crystal & space group & method & remark & result \\
\hline
MgY$_{2}$Ag & P4mm & PET-OMat-S (machine-learned potential) & - & elastic stiffness c44 28.84 GPa; Poisson's ratio (Voigt–Reuss–Hill average) 0.300; longitudinal sound velocity v$_{l}$ (polycrystalline) 3.814 km/s; transverse acoustic velocity v$_{T}$ in polycrystalline form 2.039 km/s; Debye temperature from elastic constants 229.7 K \\
Nb$_{3}$Mo$_{2}$Rh & P4/mmm & PET-OMAD-S (machine-learned potential) & - & elastic stiffness c44 47.53 GPa; Poisson's ratio (Voigt–Reuss–Hill average) 0.365; longitudinal sound velocity v$_{l}$ (polycrystalline) 5.434 km/s; transverse acoustic velocity v$_{T}$ in polycrystalline form 2.507 km/s; Debye temperature from elastic constants 332.9 K \\
MoPt$_{2}$Ni & P4/mmm & MACE-MPA-0 (machine-learned potential) & - & elastic stiffness c44 106.7 GPa; Poisson's ratio (Voigt–Reuss–Hill average) 0.328; longitudinal sound velocity v$_{l}$ (polycrystalline) 4.935 km/s; transverse acoustic velocity v$_{T}$ in polycrystalline form 2.498 km/s; Debye temperature from elastic constants 341.4 K \\
Al$_{4}$PAs$_{2}$Sb & P-42m & PET-OMAD-S (machine-learned potential) & - & elastic stiffness c44 45.32 GPa; Poisson's ratio (Voigt–Reuss–Hill average) 0.275; theoretical Vickers hardness (H$_{v}$, empirical model) 5.269 GPa; longitudinal sound velocity v$_{l}$ (polycrystalline) 5.588 km/s; transverse acoustic velocity v$_{T}$ in polycrystalline form 3.114 km/s; Debye temperature from elastic constants 359.5 K \\
Cu$_{4}$AgAl$_{5}$ & P4/mmm & PET-OMat-S (machine-learned potential) & - & elastic stiffness c44 19.42 GPa; Poisson's ratio (Voigt–Reuss–Hill average) 0.393; longitudinal sound velocity v$_{l}$ (polycrystalline) 4.855 km/s; transverse acoustic velocity v$_{T}$ in polycrystalline form 2.042 km/s; Debye temperature from elastic constants 285.1 K \\
MgZnIn2F6 & Fm-3m & GGA-PBEsol & - & elastic stiffness c44 32.97 GPa; Poisson's ratio (Voigt–Reuss–Hill average) 0.326; longitudinal sound velocity v$_{l}$ (polycrystalline) 4.785 km/s; transverse acoustic velocity v$_{T}$ in polycrystalline form 2.431 km/s; Debye temperature from elastic constants 339.3 K \\
PdCuIn4 & I422 & GGA-PBEsol & - & elastic stiffness c44 17.17 GPa; free-carrier plasma energy averaged over all directions 7.425 eV; ab-plane unscreened plasma frequency 7.580 eV; Drude plasma energy ħω_p along the c axis 7.104 eV; bulk resistivity × MFP, directional mean 9.608 10⁻¹⁶ Ω m²; in-plane ρλ product 9.463 10⁻¹⁶ Ω m² \\
TaSi$_{5}$C$_{6}$ & P3m1 & PET-OMAD-S (machine-learned potential) & doubtful: the cell is unstable against strain in DFT & elastic stiffness c44 55.08 GPa; Poisson's ratio (Voigt–Reuss–Hill average) 0.282; longitudinal sound velocity v$_{l}$ (polycrystalline) 8.408 km/s; transverse acoustic velocity v$_{T}$ in polycrystalline form 4.632 km/s; Debye temperature from elastic constants 691.6 K \\
TlAlPAs & R3m & GGA-PBEsol & - & elastic stiffness c44 27.36 GPa; Poisson's ratio (Voigt–Reuss–Hill average) 0.284; longitudinal sound velocity v$_{l}$ (polycrystalline) 4.322 km/s; transverse acoustic velocity v$_{T}$ in polycrystalline form 2.373 km/s; Debye temperature from elastic constants 269.8 K \\
GaB$_{2}$P$_{3}$ & P3m1 & GGA-PBEsol & - & elastic stiffness c44 78.81 GPa; Poisson's ratio (Voigt–Reuss–Hill average) 0.214; theoretical Vickers hardness (H$_{v}$, empirical model) 13.21 GPa; longitudinal sound velocity v$_{l}$ (polycrystalline) 8.162 km/s; transverse acoustic velocity v$_{T}$ in polycrystalline form 4.925 km/s; Debye temperature from elastic constants 670.5 K \\
MnNb & Pm-3m & GGA-PBEsol & - & elastic stiffness c44 66.06 GPa; Poisson's ratio (Voigt–Reuss–Hill average) 0.324; longitudinal sound velocity v$_{l}$ (polycrystalline) 6.452 km/s; transverse acoustic velocity v$_{T}$ in polycrystalline form 3.295 km/s; Debye temperature from elastic constants 457.5 K \\
Li2TiF6 & P-31m & PET-MAD-S 1.6+D3(BJ) (machine-learned potential) & - & elastic stiffness c44 53.69 GPa; Poisson's ratio (Voigt–Reuss–Hill average) 0.223; longitudinal sound velocity v$_{l}$ (polycrystalline) 6.260 km/s; transverse acoustic velocity v$_{T}$ in polycrystalline form 3.737 km/s; Debye temperature from elastic constants 574.2 K \\